First-principles data

* HgS$_{2}$Se$_{2}$Zn$_{3}$ (R3m): HSE06 computed smallest valence-to-conduction band gap at the same k-point 1.730 eV
* CsNaBr2 (P4/nmm), on the lattice of CsAgBr2: PBEsol CBM effective mass 0.34 m₀
* RbTiBr3 (P63/mmc), -0.8% biaxial strain in the (11-20) plane: PBEsol (remark: doubtful) spin polarisation near the Fermi level 75.59 %
* MoReSe$_{6}$Ta (Cm), [001]–[010] shear strain: +1.5%: r²SCAN+D3(BJ) average nearest-neighbour interatomic distance 2.522 angstrom, shortest Ta nearest-neighbour distance 2.554 angstrom, longest center-to-vertex distance in the Ta coordination polyhedron 2.578 angstrom
* Co$_{5}$Pd (P4/mmm): PBEsol length of lattice vector a 2.538 angstrom, unit-cell parameter c 10.39 angstrom, crystal density 9.951 g/cm³, average nearest-neighbour interatomic distance 2.442 angstrom, shortest Pd nearest-neighbour distance 2.538 angstrom, longest center-to-vertex distance in the Pd coordination polyhedron 2.627 angstrom
* CoPt$_{3}$ (Pmmn): SevenNet-l3i5 (machine-learned potential) (remark: without LO-TO splitting) maximum zone-center phonon frequency (no LO-TO splitting) 192 1/cm
* Bi$_{4}$PbS$_{7}$ (Cm): rVV10 computed band gap E$_{g}$ 0.77 eV
* AlPd (Cmcm): PBEsol (remark: doubtful: the cell isn't fully relaxed) N(E) within ~0.2 eV of E$_{F}$ 1.153 states/eV per atom, ⟨v$_{F}$⟩ 2.881 10⁵ m/s
* rock-salt ZrN (Fm-3m), +2.25% shear strain between [001] and [110]: PBEsol N(E) within ~0.2 eV of E$_{F}$ 0.323 states/eV per atom, ⟨v$_{F}$⟩ 10.28 10⁵ m/s, energy difference ΔE with respect to the unstrained lattice 1.901 meV per atom, shear stress component 2.468 GPa
* MgMnMo$_{2}$O$_{8}$ (P2), -0.5% equibiaxial strain in (010): r²SCAN m$_{h}$* (harmonic average over directions) 1.308 m₀, max. atomic spin moment m$_{s}$ 4.346 μB, energy difference ΔE with respect to the unstrained lattice 0.516 meV per atom, mean in-plane stress σ$_{∥}$ (positive = tensile) -1.319 GPa
* NaLuTe2 (P3m1), P3m1 order with 25% unlike pairs: PBEsol cell volume per atom 29.2 Å3/atom
* beta-cristobalite-type germanium dioxide (I$\bar{4}$2d): r²SCAN bulk modulus K 28 GPa [measured: GeO2 (amorphous): bulk modulus = 23.9 GPa]
* AlBaCoZn (R3m): r²SCAN crystal density 5.260 g/cm³, average nearest-neighbour interatomic distance 2.651 angstrom, length of lattice vector a 4.279 angstrom, mean distance d$_{avg}$ of the 6 nearest atoms from the Co site 2.504 angstrom
* CrFe$_{4}$V$_{5}$ (P4/mmm): r²SCAN (remark: doubtful) formation enthalpy -0.07 eV per atom
* AlMnPt$_{2}$ (Cmmm): rVV10 (remark: not the ground state; doubtful) MAE per atom (> 0 for easy axis) -0.170 meV per atom, K$_{MCA}$ (> 0 for an easy axis) -1.805 MJ/m³
* Au$_{4}$GeK$_{4}$Sn (C2), lattice parameters set to K$_{4}$Au$_{4}$SnPb values: PBEsol N(E) within ~0.2 eV of E$_{F}$ 0.275 states/eV per atom